Formula	Space group	Theory	Result
Sc3Co2Zn9	Immm	r2SCAN meta-GGA	electrons per atom (filled shells, Sc 3d) 2.2; band centre from the Fermi level (filled shells, Sc 3d) -1.75 eV; electrons per atom (filled shells, Co 3d) 8.0; band centre from the Fermi level (filled shells, Co 3d) -1.94 eV; electrons per atom (filled shells, Zn 3d) 10; band centre from the Fermi level (filled shells, Zn 3d) -7.49 eV
VFeKS3	P21/m	r2SCAN meta-GGA	electrons per atom (filled shells, S 3p) 4.8; band centre from the valence band top (filled shells, S 3p) -3.51 eV
Am2Ge	P-62m	r2SCAN meta-GGA	electrons per atom (filled shells, Ge 4p) 2.7; band centre from the Fermi level (filled shells, Ge 4p) -1.69 eV
MgZnSe2	Pna21	r²SCAN+rVV10	electrons per atom (filled shells, Zn 3d) 10; band centre from the valence band top (filled shells, Zn 3d) -5.98 eV; electrons per atom (filled shells, Se 4p) 5.3; band centre from the valence band top (filled shells, Se 4p) -1.91 eV
defect chalcopyrite Al2CdSe4	-	r²SCAN+rVV10	electrons per atom (filled shells, Cd 4d) 10; band centre from the valence band top (filled shells, Cd 4d) -7.58 eV; electrons per atom (filled shells, Al 3p) 1.7; electrons per atom (filled shells, Se 4p) 4.7; band centre from the valence band top (filled shells, Se 4p) -1.87 eV
K2H4TeO6	C2/c	r²SCAN+rVV10	electrons per atom (filled shells, Te 5p) 1.3; band centre from the valence band top (filled shells, Te 5p) -5.13 eV; electrons per atom (filled shells, O 2p) 5.1; band centre from the valence band top (filled shells, O 2p) -2.28 eV
Ag6Te2Se	C2/c	r²SCAN+rVV10	electrons per atom (filled shells, Ag 4d) 9.9; band centre from the Fermi level (filled shells, Ag 4d) -4.62 eV; electrons per atom (filled shells, Te 5s) 1.9; band centre from the Fermi level (filled shells, Te 5s) -11.54 eV; electrons per atom (filled shells, Te 5p) 4.6; band centre from the Fermi level (filled shells, Te 5p) -3.04 eV
Sc2C	Pnnm	r2SCAN meta-GGA	electrons per atom (filled shells, Sc 3d) 1.7; band centre from the Fermi level (filled shells, Sc 3d) -1.76 eV; electrons per atom (filled shells, C 2p) 3.6; band centre from the Fermi level (filled shells, C 2p) -2.44 eV
C22H36N4O12	P-1	r²SCAN+rVV10	electrons per atom (filled shells, N 2p) 3.5; band centre from the valence band top (filled shells, N 2p) -6.71 eV
brown phase CuNd2BaO5	-	r²SCAN+U	electrons per atom (filled shells, O 2p) 5.0; band centre from the valence band top (filled shells, O 2p) -2.26 eV
ordered NiGe0.75Si0.25	P21/m	r2SCAN meta-GGA	electrons per atom (filled shells, Si 3p) 2.8; band centre from the Fermi level (filled shells, Si 3p) -4.39 eV
C8H4F3N	P21/c	r²SCAN+rVV10	electrons per atom (filled shells, C 2p) 2.6; band centre from the valence band top (filled shells, C 2p) -4.30 eV; electrons per atom (filled shells, H 1s) 0.7; band centre from the valence band top (filled shells, H 1s) -5.11 eV; electrons per atom (filled shells, N 2p) 3.5; band centre from the valence band top (filled shells, N 2p) -2.40 eV
Pb6In10S21	C2/m	r2SCAN meta-GGA	electrons per atom (filled shells, Pb 6s) 1.9; band centre from the valence band top (filled shells, Pb 6s) -6.93 eV; electrons per atom (filled shells, Pb 6p) 1.5; electrons per atom (filled shells, In 5s) 0.9; band centre from the valence band top (filled shells, In 5s) -6.08 eV; electrons per atom (filled shells, In 5p) 1.5
GaPtTm	Pnma	r2SCAN meta-GGA	electrons per atom (filled shells, Tm 5d) 2.0; band centre from the Fermi level (filled shells, Tm 5d) -3.01 eV; electrons per atom (filled shells, Pt 5d) 8.9; band centre from the Fermi level (filled shells, Pt 5d) -3.81 eV; electrons per atom (filled shells, Ga 4s) 1.2; band centre from the Fermi level (filled shells, Ga 4s) -6.96 eV
Nb21S8	I4/m	r2SCAN meta-GGA	electrons per atom (filled shells, Nb 4d) 4.3; band centre from the Fermi level (filled shells, Nb 4d) -2.42 eV; electrons per atom (filled shells, S 3p) 4.3; band centre from the Fermi level (filled shells, S 3p) -6.58 eV
NaO4	P4/mbm	r2SCAN meta-GGA	electrons per atom (filled shells, O 2p) 4.0; band centre from the valence band top (filled shells, O 2p) -5.52 eV
RhMnZrHf	P4mm	r2SCAN meta-GGA	electrons per atom (filled shells, Rh 4d) 8.3; band centre from the Fermi level (filled shells, Rh 4d) -3.22 eV
AlNaTeS	Cc	r²SCAN+rVV10	electrons per atom (filled shells, Al 3p) 1.7; electrons per atom (filled shells, Te 5s) 1.7; band centre from the valence band top (filled shells, Te 5s) -10.07 eV; electrons per atom (filled shells, Te 5p) 4.7; band centre from the valence band top (filled shells, Te 5p) -1.29 eV; electrons per atom (filled shells, S 3p) 4.9
C17H8Br2F4O2	P-1	r²SCAN+rVV10	electrons per atom (filled shells, Br 4p) 4.9; band centre from the valence band top (filled shells, Br 4p) -2.39 eV; electrons per atom (filled shells, F 2p) 5.2; band centre from the valence band top (filled shells, F 2p) -6.15 eV
spinel MnYb2Se4	-	r²SCAN+rVV10	electrons per atom (filled shells, Yb 5d) 1.9; electrons per atom (filled shells, Yb 4f) 13.3; band centre from the Fermi level (filled shells, Yb 4f) -1.41 eV; electrons per atom (filled shells, Mn 3d) 5.3; band centre from the Fermi level (filled shells, Mn 3d) -2.76 eV; electrons per atom (filled shells, Se 4p) 4.7
NbTi3O8	P2/m	r²SCAN+U	electrons per atom (filled shells, Ti 3d) 1.9; band centre from the Fermi level (filled shells, Ti 3d) -6.00 eV; electrons per atom (filled shells, Nb 4d) 2.7; band centre from the Fermi level (filled shells, Nb 4d) -6.00 eV; electrons per atom (filled shells, O 2p) 4.9; band centre from the Fermi level (filled shells, O 2p) -5.44 eV
PuHgTl2Cl6	R3	r²SCAN+U	electrons per atom (filled shells, Tl 6s) 2.0; band centre from the valence band top (filled shells, Tl 6s) -3.15 eV; electrons per atom (filled shells, Tl 6p) 0.7; electrons per atom (filled shells, Hg 5d) 10; band centre from the valence band top (filled shells, Hg 5d) -3.77 eV; electrons per atom (filled shells, Pu 6d) 2.2
Ti2BiSe6	C2/m	r²SCAN+rVV10	electrons per atom (filled shells, Ti 3d) 2.6; band centre from the Fermi level (filled shells, Ti 3d) -2.47 eV; electrons per atom (filled shells, Bi 6s) 1.9; band centre from the Fermi level (filled shells, Bi 6s) -10.47 eV; electrons per atom (filled shells, Bi 6p) 2.4; electrons per atom (filled shells, Se 4p) 4.5
In3TlEu2	P3m1	r2SCAN meta-GGA	electrons per atom (filled shells, Eu 5d) 1.6; band centre from the Fermi level (filled shells, Eu 5d) -2.86 eV; electrons per atom (filled shells, Eu 4f) 6.9; band centre from the Fermi level (filled shells, Eu 4f) -0.40 eV; electrons per atom (filled shells, Tl 6s) 1.2; band centre from the Fermi level (filled shells, Tl 6s) -7.13 eV
PaPt6In	P4/mmm	r2SCAN meta-GGA	electrons per atom (filled shells, In 5s) 1.2; band centre from the Fermi level (filled shells, In 5s) -6.57 eV; electrons per atom (filled shells, In 5p) 2.0; band centre from the Fermi level (filled shells, In 5p) -4.96 eV
Al4PdRh3	P4/mmm	r2SCAN meta-GGA	electrons per atom (filled shells, Rh 4d) 8.5; band centre from the Fermi level (filled shells, Rh 4d) -3.42 eV; electrons per atom (filled shells, Pd 4d) 9.4; band centre from the Fermi level (filled shells, Pd 4d) -4.16 eV; electrons per atom (filled shells, Al 3p) 2.1; band centre from the Fermi level (filled shells, Al 3p) -4.65 eV
Ce3Ba4O10	I4/mmm	r2SCAN meta-GGA	electrons per atom (filled shells, Ba 5p) 5.9; band centre from the valence band top (filled shells, Ba 5p) -11.40 eV; electrons per atom (filled shells, Ce 5d) 1.6; band centre from the valence band top (filled shells, Ce 5d) -2.40 eV; electrons per atom (filled shells, Ce 4f) 0.9; band centre from the valence band top (filled shells, Ce 4f) -0.97 eV
In3PdMg6	P21/m	r2SCAN meta-GGA	electrons per atom (filled shells, Pd 4d) 9.7; band centre from the Fermi level (filled shells, Pd 4d) -3.35 eV; electrons per atom (filled shells, In 5s) 1.5; band centre from the Fermi level (filled shells, In 5s) -5.44 eV; electrons per atom (filled shells, In 5p) 2.9; band centre from the Fermi level (filled shells, In 5p) -2.91 eV
Ga3Pd5La2	Ibam	r2SCAN meta-GGA	electrons per atom (filled shells, La 5d) 1.9; band centre from the Fermi level (filled shells, La 5d) -2.60 eV; electrons per atom (filled shells, La 4f) 0.2; band centre from the Fermi level (filled shells, La 4f) -2.04 eV; electrons per atom (filled shells, Pd 4d) 9.3; band centre from the Fermi level (filled shells, Pd 4d) -3.26 eV
Hg2AgCsCl6	C2/c	r²SCAN+rVV10	electrons per atom (filled shells, Cs 5p) 6.0; band centre from the valence band top (filled shells, Cs 5p) -6.73 eV; electrons per atom (filled shells, Ag 4d) 9.9; band centre from the valence band top (filled shells, Ag 4d) -1.71 eV; electrons per atom (filled shells, Hg 5d) 9.9; band centre from the valence band top (filled shells, Hg 5d) -5.85 eV
IrFeCuO6	C2/c	r²SCAN+U	electrons per atom (filled shells, Cu 3d) 9.1; band centre from the valence band top (filled shells, Cu 3d) -3.82 eV; electrons per atom (filled shells, Fe 3d) 5.6; band centre from the valence band top (filled shells, Fe 3d) -6.06 eV; electrons per atom (filled shells, Ir 5d) 6.1; band centre from the valence band top (filled shells, Ir 5d) -4.97 eV
CuRhMo	Imm2	r2SCAN meta-GGA	electrons per atom (filled shells, Mo 4d) 5.3; band centre from the Fermi level (filled shells, Mo 4d) -2.94 eV; electrons per atom (filled shells, Rh 4d) 8.2; band centre from the Fermi level (filled shells, Rh 4d) -3.23 eV; electrons per atom (filled shells, Cu 3d) 9.6; band centre from the Fermi level (filled shells, Cu 3d) -3.42 eV